Computed values

## Ti$_4$Ta$_4$TeSe$_3$ (I4mm), keeping the Hf$_4$Ta$_4$TeSe$_3$ lattice
r2SCAN+rVV10+SOC results
electronic density of states near the Fermi level (within about 0.4 eV): 0.678 states/eV per atom

## Sc$_2$IrNi$_2$Pt (C2/c), strained +3.38% in shear between [001] and [010]
r2SCAN results
electronic density of states near the Fermi level (within about 0.4 eV): 0.819 states/eV per atom
strain energy: 4.191 meV per atom
shear stress component: 2.603 GPa

## NbMo$_2$O$_6$ (P4$_2$/mnm), biaxially strained by -1.5% in the (100) plane
PBEsol results
electronic density of states near the Fermi level (within about 0.4 eV): 0.415 states/eV per atom
strain energy: 3.729 meV per atom
avg. in-plane stress (+ = tension): -3.478 GPa

## NbSn4S6Se4 (P3m1), +2.4% shear strain between [11-20] and [1-100]
rVV10 results
electronic density of states near the Fermi level (within about 0.4 eV): 0.230 states/eV per atom
strain energy: 1.746 meV per atom
shear stress component: 0.960 GPa

## Zr4GaB (P4/mcc)
PBEsol results
electronic density of states near the Fermi level (within about 0.4 eV): 1.066 states/eV per atom

## LaAg$_7$O$_{12}$ (Im$\bar{3}$)
OFR2 results
electronic density of states near the Fermi level (within about 0.4 eV): 0.330 states/eV per atom

## Mo$_2$NbSnS$_8$ (Amm2), -0.8% uniaxial deformation along [001]
LDA results
electronic density of states near the Fermi level (within about 0.4 eV): 0.464 states/eV per atom

## LiCuSnTe$_3$ (P2$_1$/m)
PBEsol results
electronic density of states near the Fermi level (within about 0.4 eV): 0.271 states/eV per atom

## Ba$_2$CuFeO$_3$S (P4/nmm), biaxially strained by -1.2% in the (100) plane
LDA results
electronic density of states near the Fermi level (within about 0.4 eV): 0.399 states/eV per atom
spin polarization P close to the Fermi level: -62.39 %
highest spin moment of any atom: 3.464 μ_B

## Fe$_4$B$_3$ (C2/c)
LDA results
electronic density of states near the Fermi level (within about 0.4 eV): 0.635 states/eV per atom
spin polarization P close to the Fermi level: -32.97 %
highest spin moment of any atom: 1.861 μ_B

## In$_2$B$_4$AsPSb$_4$ (Cm)
PBEsol results
electronic density of states near the Fermi level (within about 0.4 eV): 0.285 states/eV per atom

## MoAu$_5$ (P2/m), biaxially strained by -0.8% in the (001) plane
HISS results
electronic density of states near the Fermi level (within about 0.4 eV): 0.287 states/eV per atom
highest spin moment of any atom: 3.000 μ_B

## Ti$_2$NbVO$_8$ (P2/m), (001) in-plane biaxial strain of +1.5%, no out-of-plane cell relaxation
PBEsol results
electronic density of states near the Fermi level (within about 0.4 eV): 0.344 states/eV per atom
spin polarization P close to the Fermi level: 74.76 %
highest spin moment of any atom: 1.573 μ_B
strain energy: 6.150 meV per atom
avg. in-plane stress (+ = tension): 6.705 GPa

## Ba$_2$AgAuIn (Pmmn)
LDA results
electronic density of states near the Fermi level (within about 0.4 eV): 0.615 states/eV per atom

## MoWPt4Si6 (Pm), -3% biaxial strain in the (001) plane, other dimensions held
r2SCAN results
electronic density of states near the Fermi level (within about 0.4 eV): 0.190 states/eV per atom
strain energy: 46.23 meV per atom
avg. in-plane stress (+ = tension): -17.91 GPa

## Ti$_4$Al$_2$CN (P$\bar{3}$1m), at a pressure of 5 GPa
PBEsol results
electronic density of states near the Fermi level (within about 0.4 eV): 0.411 states/eV per atom

## VWMoPd (P4mm), 29% unlike-species pairs, P4mm ordering
r2SCAN+SOC results
electronic density of states near the Fermi level (within about 0.4 eV): 0.656 states/eV per atom

## tantalum rhenium selenide (Ta4ReSe10) (Cm)
rVV10 results
electronic density of states near the Fermi level (within about 0.4 eV): 0.459 states/eV per atom

## LaZnHfAs$_3$ (P2$_1$/m)
vdW-DF-C09 results
electronic density of states near the Fermi level (within about 0.4 eV): 0.145 states/eV per atom

## TaBi$_2$PO$_{10}$ (Fmmm), at a pressure of 8 GPa
PBEsol results
electronic density of states near the Fermi level (within about 0.4 eV): 0.285 states/eV per atom

## Pd$_2$PTe$_3$ (P$\bar{3}$m1), keeping the Pd$_2$AsTe$_3$ lattice
TM results
electronic density of states near the Fermi level (within about 0.4 eV): 0.408 states/eV per atom

## Hf$_4$CN$_3$ (C2/c), strained +3% in shear between [010] and [100]
r2SCAN results
electronic density of states near the Fermi level (within about 0.4 eV): 0.253 states/eV per atom
strain energy: 5.935 meV per atom
shear stress component: 5.374 GPa

## Mo$_{16}$AgAu (C2/m), -1.6% uniaxial deformation along [100]
HSE12 results
electronic density of states near the Fermi level (within about 0.4 eV): 0.592 states/eV per atom

## Co$_2$Ni$_3$Pt$_5$Cu$_6$ (P1), 59% unlike-species pairs, P1 ordering
PBEsol results
electronic density of states near the Fermi level (within about 0.4 eV): 1.016 states/eV per atom
spin polarization P close to the Fermi level: -37.90 %
highest spin moment of any atom: 1.747 μ_B

## ScU3Cu8Si8 (I4mm), +4.5% biaxial strain in the (001) plane
HSE12s results
electronic density of states near the Fermi level (within about 0.4 eV): 0.253 states/eV per atom
spin polarization P close to the Fermi level: 9.13 %
highest spin moment of any atom: 2.003 μ_B

## Ni$_7$PtAl$_4$ (Pm)
rMS-RPBEl results
electronic density of states near the Fermi level (within about 0.4 eV): 0.591 states/eV per atom

## Mo$_3$VSe$_8$ (Pmm2)
r2SCAN+rVV10 results
electronic density of states near the Fermi level (within about 0.4 eV): 0.326 states/eV per atom
Hill-averaged shear modulus G$_H$: 32.63 GPa
modulus of elasticity (Hill average): 80.29 GPa
ν$_H$: 0.231

## MoCrSb4 (Cm), +2.4% biaxial strain in the (001) plane
HISS results
electronic density of states near the Fermi level (within about 0.4 eV): 0.298 states/eV per atom
highest spin moment of any atom: 3.759 μ_B

## Fe2Pt3Al (Cmmm), spins alternating (100) planes
r2SCAN results
electronic density of states near the Fermi level (within about 0.4 eV): 0.694 states/eV per atom
highest spin moment of any atom: 3.217 μ_B

## Au$_3$Ge (I4/mcm), at a pressure of 9 GPa
PBEsol results
electronic density of states near the Fermi level (within about 0.4 eV): 0.372 states/eV per atom

## NpSn3 (P4/mmm), +1% biaxial strain in the (100) plane
HSE06 results
electronic density of states near the Fermi level (within about 0.4 eV): 0.430 states/eV per atom
highest spin moment of any atom: 3.828 μ_B
measured: unstrained NpSn3 (AuCu3 type, Pm-3m): ordered moment = 0.29 μB (for Np, from Mössbauer effect, not neutrons)

## CrSn2 (I4/mcm)
r2SCAN results
electronic density of states near the Fermi level (within about 0.4 eV): 0.672 states/eV per atom